Crystal, Space group, Functional, Interband ε2 averaged over 800–2500 nm
hexagonal Hf3NiPdAuAl3, "P-6, #174", r²SCAN, 35